crystal; symmetry; functional; volume [Å³/atom]
In2GaAsSb2; P3m1; GGA-PBE; 31.8